| Formula | Space group | Case | Theory | Remark | Result |
|---|---|---|---|---|---|
| added fluorine atom in amorphous WSi2 | - | in one cell, at the highest saddle of the easiest endless path, with nearby atoms Si 1.76, Si 1.98, W 2.45 Å away, without zero-point energy | RPBE on rescaled r²SCAN geometries | not checked against measurements; a cell of the glass isn't fully settled; for H in metallic glasses such barriers are mostly above the measured ones; a learned potential made the glass | activation energy of permeability (per atom, from F2 gas) 0.23 eV; Ea for diffusion 1.97 eV |
| reaction between adsorbed RhF6 and one hydrogen adatom giving surface-bound RhF5 and HF on the Si-terminated (011) face of MnP-structured RhSi (axes chosen so that b < a < c) | - | - | RPBE//rev-vdW-DF2 | this method puts whole depositions too far uphill | ΔE of reaction with adsorbates at infinite separation -0.89 eV |
| wurtzite Al0.75Sc0.25N with La on 8.33% of the cation sites | - | (0001) film at 0% biaxial strain, one quasi-random Al32Sc12La4N48 cell | r²SCAN+rVV10 | this method missed its lab check | squared thickness-mode coupling factor k_t² 14.4 % |
| amorphous In-Ga-Zn-O (In:Ga:Zn = 5:1:3) | - | O atom (of a hydroxyl; neighbours Zn at 1.96 Å (which has 4 O), In at 2.10 Å (5 O); H at 0.975 Å; 0.97 Å from the defect) at interstitial H (charge -1; as a hydroxyl; nearest metals Zn at 2.4 Å, Zn at 2.5 Å, In at 2.5 Å, In at 2.9 Å and In at 3.3 Å) | r²SCAN ΔSCF | a learned potential made the glass; it may ionize in a larger cell; metals trap two of the electrons, and in HSE06 such forms are almost never as stable as charge +1; includes a lasting rearrangement of the glass; without the cell's charged background, about 0.2 eV higher per unit of positive charge | oxygen 1s core-level binding energy minus its mean value in the film without defects 2.03 eV |
| otherwise clean Si(001)-2×1, strained by +1.5% in its plane | - | reaction H* + H* → H2(g) (recombinative desorption) at neighbouring atoms of two dimers in one row (Si-H and Si-H), 2.44 nm² cell | transition-state theory on HSE06-D3(BJ)//r²SCAN+rVV10 | r2SCAN+rVV10 missed its lab check on barriers; a bare dimer is flat rather than buckled in some state; on this stretched face a flat dimer may be lower | common logarithm of the reaction rate constant over the barrier (s⁻¹) at T = 400 °C -2.5; common logarithm of the reaction rate constant over the barrier (s⁻¹) at T = 600 °C 1.3; common logarithm of the reaction rate constant over the barrier (s⁻¹) at T = 800 °C 3.7; common logarithm of the reaction rate constant over the barrier (s⁻¹) at T = 1000 °C 5.3 |
| α-Ti | - | vacancy-assisted diffusion of substitutional Mg on Ti sites, path: the lowest for long-range travel within one plane | DFT-r2SCAN | a rival form or path lies close; the same calculation in PBEsol missed its lab check | volume of migration, defined as +∂Em/∂p -0.8 Å3; slope of migration energy vs. tensile biaxial strain in the (001) plane 25 meV/%; lower limit over orientations of the slope of hopping barrier versus tensile strain, uniaxial loading along [100] -34 meV/%; largest (most positive) strain coefficient of the migration energy among orientations, under uniaxial tension along [100] 87 meV/% |
| amorphous HfO2 with 6.7 OH/nm² | - | reaction O-H* + Hf(NMe2)4 → O-Hf(NMe2)3* + HNMe2 (Hf(NMe2)4 = tetrakis(dimethylamido)hafnium) at a full inhibitor layer of aniline (bound by aniline + OH* → C6H6N* + H2O; 4.2 per nm²), less one molecule per cell,, 1.19 nm² periodic slab model | r²SCAN+rVV10 | not checked against measurements; a surface atom is drawn up, over an unknown barrier; an unconfirmed saddle; one patch of a glass that a learned potential made | ΔETS (vs. separated reactants) 0.30 eV; ETS − EIS, with the adsorbed state as initial state (IS) 1.23 eV; shift of the transition-state energy by the inhibitor, inhibited less uninhibited surface, each at its best site 2.35 eV |
| NbSi2 | P6222 | substitutional Nb on the Si sublattice paired with a single Si vacancy | DFT-PBEsol | not checked against measurements | binding energy of the complex (Si vacancy and Nb on Si's site, energy cost of separating the pair) 1.52 eV |